Computed values

Crystal  Space group  Case  Functional  Remark  Result
3C-carborundum  -  Mo on the Si site (MoSi), defect charge +2, concentration 1e20 cm⁻³, carrier-phonon scattering not included  r2SCAN + T-matrix and Boltzmann transport  this method missed its lab check on dopants that give free carriers; the defect's scattering is probably a little low  mean inverse phonon lifetime at 2 THz from defect-induced force-constant changes alone 0.18 ns⁻¹; mean inverse phonon lifetime at 3 THz from defect-induced force-constant changes alone 0.93 ns⁻¹; mean inverse phonon lifetime at 4 THz from defect-induced force-constant changes alone 2.9 ns⁻¹; mean inverse phonon lifetime at 6 THz from defect-induced force-constant changes alone 13 ns⁻¹; mean inverse phonon lifetime at 8 THz from defect-induced force-constant changes alone 47 ns⁻¹; mean inverse phonon lifetime at 12 THz from defect-induced force-constant changes alone 54 ns⁻¹
inward diffusion of C at the Si-terminated Mo3Si(110) surface  -  1.5 C atoms/nm², from its most stable site up to 2.15 Å deep to that 2.15 to 4.3 Å deep  r2SCAN+rVV10 on rescaled rev-vdW-DF2 geometries  not checked against measurements  Ea (overall, without ZPE) 1.75 eV
orthorhombic tritantalum pentanitride  -  Ru interstitial defect (Ru_i)  DD-RSH-CAM  a lower state may be missing; a further charge may be stable; this method missed its lab check  lower end of the stable charge-state range 0.00 e
the gas-phase dissociative electron attachment e⁻ + CoH2Cl → CoHCl + H⁻  -  -  PBE0-D3(BJ)//ωB97X-D3(BJ)  not checked against measurements; a ground state's spin is unsure; a species has a lower, rearranged form  thermochemical threshold Eth(0 K) -0.13 eV
dissociation of adsorbed CH2 into adsorbed CH and H on Ru(0001)  -  -  RPBE//rev-vdW-DF2  not checked against measurements  reaction energy relative to isolated adsorbed species, without coadsorbate interactions -0.55 eV
clean Cu(100) single-crystal surface  -  ordered monolayer of the alkyne C10H18 (R-C≡CH → RCC* + ½ H2, R = octyl), 4.51 molecules/nm², 2 per cell  optB88-vdW on rev-vdW-DF2 geometries  not checked against measurements; noisy by about 0.05 eV  work function of the bare surface 4.83 eV
Ni5Al3  Cmmm  DFT-r2SCAN optimised structure, c0 < a0 < b0  LAK + Boltzmann transport with a constant mean free path  the same calculation in r2SCAN missed its lab check  ordinary RH (B ∥ a, B → 0, 295 K) -2.99 ×10⁻¹⁰ m³/C; 295 K ordinary Hall coeff. (low field, B along b, − for electrons, + for holes) -3.72 ×10⁻¹⁰ m³/C; normal Hall coefficient at 295 K in a weak magnetic field parallel to c (negative for n-type conduction) -2.18 ×10⁻¹⁰ m³/C; directionally averaged low-field Hall coefficient R0 at T = 295 K -2.96 ×10⁻¹⁰ m³/C
nonpolar orthorhombic Pbcn polymorph of HfO2 at an Ca cation fraction of 3.12% and a compensating O-vacancy site fraction of 1.56%  -  film constrained in plane to the (001) net of the polar phase, biaxially strained by -2%, own lowest-energy orientation, alloy modeled by one Hf31CaO63 SQS  HSE06 on r2SCAN+rVV10 geometries  not checked against measurements  calculated band gap Eg (counting any defect levels) 5.29 eV
the reaction tmm* → CH2C(CH)CH2* + H* on Al-terminated θ-CuAl2(001)  -  tmm: trimethylenemethane  optB88-vdW//rev-vdW-DF2  not checked against measurements; the surface itself rearranges  reaction energy relative to isolated adsorbed species, without coadsorbate interactions 0.67 eV
methylated a-SiO2 (SiOCH model) with 2.8 Si-CH3 and 1.4 OH per nm²  -  trihydrido(trimethylamine)aluminium adsorbed, 1.45 nm² slab cell, gas phase at 10 Pa  transition-state theory on rev-vdW-DF2//r2SCAN+rVV10  not checked against measurements; one patch of a glass that a learned potential made; the slab may have a lower form  base-10 logarithm of the equilibrium fractional coverage of the intact adsorbate at 250 °C, without reactions -6.0
anatase modification of TiO2  -  film orientation: (001), biaxial strain: -2%, space group: I41/amd, axes: ideal anatase cell with a ≤ b  LDA  not checked against measurements  lattice parameter a 3.667 Å; b 3.667 Å; lattice parameter c 9.782 Å; formula-unit volume 32.89 Å³
monoclinic HfO2  P21/c  Ba on Hf's site, in its lowest form at each charge  HSE06  it may have changed its form; not checked against measurements  strain-induced shift in formation energy under -2% in-plane biaxial strain on (001), q = -2, EF = E_VBM 851 meV
otherwise clean Si(001)-2×1  -  reaction H* + H* → H2(g) (recombinative desorption) at the two atoms of one dimer (Si-H and Sn-H), 2.36 nm² cell  RPBE//r2SCAN+rVV10  r2SCAN+rVV10 missed its lab check on barriers; the surface rearranged as it relaxed  forward reaction barrier, Ea,fwd 1.39 eV; ΔE‡_rev (adsorbed products) 0.55 eV
Co segregated to the Σ11 (113)[1-10] symmetric tilt GB in face-centred cubic Rh  -  on Rh sites, solute coverage 2.78 atoms/nm²  LDA + Landauer transport  the same calculation in r2SCAN missed its lab check on pure metals' clean boundaries; what a magnetic solute adds depends strongly on the functional; may not be converged  solute-induced increase in specific grain boundary resistance 0.043 fΩ m²; areal resistance 0.243 fΩ m²; mean probability of electron backscattering at the interface 36.4 %; Landauer conductance divided by cross-sectional area 1.495 ×10¹⁵ S/m²
amorphous oxide with a metal composition of In:Ga:Zn = 1:3:2  -  O atom (bonded to 2 Ga and 1 Zn; 3.41 Å from the defect) at interstitial H (charge -1; as a hydroxyl; nearest metals Zn at 2.2 Å, Ga at 2.5 Å, Ga at 2.7 Å, In at 2.8 Å and Ga at 3.0 Å)  r²SCAN  not checked against measurements; a learned potential made the glass; it may ionize in a larger cell; metals trap two of the electrons, and in HSE06 such forms are almost never as stable as charge +1; includes a lasting rearrangement of the glass; without the cell's charged background, about 0.2 eV higher per unit of positive charge; with the core hole its sign may differ  ΔEB(O 1s, initial state) with respect to the pristine-film O average -0.26 eV; initial-state O 1s core-level binding energy shift relative to the same atom in the defect-free structure 0.19 eV
CF3 adsorbed on the clean, buckled-dimer Si(100)-p(2×2) surface  -  coverage 0.85 per nm², reacted: split into CF2 (on Si) and F (on Si), 1 C-F bond opened  RPBE-D3//r2SCAN+rVV10  the same calculation in r2SCAN+rVV10 missed its lab check; other products may be lower  reactive adsorption energy from the gas (negative if exothermic) -3.57 eV
Ru(CO)5 adsorbed at the Ru/Si-terminated (110) face of CsCl-type RuSi  -  -  detailed balance with unit sticking on rev-vdW-DF2  this method missed its lab check on binding energies  log10 k_des (s⁻¹) at 200 °C -2.9; log10 k_des (s⁻¹) at 300 °C 0.8; log10 k_des (s⁻¹) at 400 °C 3.3
clean TiN(100) surface  -  CF3COOH adsorbed, 1.16 nm² periodic slab model  RPBE//r2SCAN+rVV10  not checked against measurements  non-dissociative adsorption energy (negative if bound) -0.27 eV
Al(CH3)2* + TiF4* ⟶ Al(CH3)2F* + TiF3* step at the Al-terminated γ-TiAl (110) slab  -  -  r2SCAN+rVV10//rev-vdW-DF2  the same calculation in rev-vdW-DF2 missed its lab check; the slab's lower magnetic state isn't used  ETS − EIS, with the reactants adsorbed separately as the initial state 0.46 eV
O vacancy near the amorphous HfO2/amorphous InGaZnO4 interface  -  at a depth of 6.3 Å in amorphous InGaZnO4 from interface 1, with 2 Ga and 1 In nearest neighbors, EF = E_VBM of a-InGaZnO4, relative to molecular O2  HISS  one site in one model; not converged with the cell's size; not checked against measurements  E_f (q = +1) 1.76 eV
the gas-phase dissociative ionization e⁻ + BMe3(NMe3) → BMe3⁺ + NMe3 + 2 e⁻  -  -  PBE0-D3(BJ)//ωB97X-D3(BJ)  not checked against measurements  thermochemical threshold Eth(0 K) 10.22 eV
wurtzite-type ZnO with magnesium substituted on 66.7% of the cation sites  -  (0001) thin film under 0% biaxial strain, one quasirandom Mg32Zn16O48 supercell, monodomain state  PBEsol  the same calculation in r2SCAN+rVV10 missed its lab check  effective piezoelectric coefficient d33,f of a clamped film along the film normal 10.29 pm/V
gaseous IrH2F2  -  name: difluorodihydridoiridium  ωB97M-V//ωB97X-D3(BJ)  not checked against measurements  vertical IP 10.28 eV; adiabatic ionization energy (rearranged cation) 9.42 eV; EA_v 1.85 eV; electron affinity E(optimized neutral) − E(optimized anion) 2.36 eV; first VDE of the corresponding monoanion 2.72 eV
H_i in low-density a-InGaZnO4 (ρ = 4.75 g/cm³)  -  -  DD-PBE0  a learned potential made the glass; not checked against measurements  between-sample standard deviation of the +1/-1 thermodynamic transition level, with each charge state at its energetically most favorable site and the -1 state restricted to the hydride 0.12 eV; standard deviation over samples of the +1/-1 transition level, between each charge's most stable site 0.13 eV